First-principles data

- Mg1 Te4 Zn3 [P-43m], +1.5% biaxial strain in the (110) plane: r²SCAN (remark: without LO-TO splitting) top zone-centre optical mode 261 cm⁻¹
- In1 Mn2 Rh1 [F-43m]: r2SCAN+rVV10 (remark: not the ground state) near-Fermi-level density of states (DOS, window half-width ≈ 0.2 eV) 0.302 states/eV per atom, average Fermi velocity 6.606 10⁵ m/s, near-EF spin polarization 35.25 %, maximum site-projected spin moment 4.048 μB
- Be1 Cd1 Te4 Zn2 [P-42m]: LDA mh* (harmonic average over directions) 0.219 m₀
- Sb1 Sc2 Sn1 [R-3m]: HISS calculated energy band gap 0.00 eV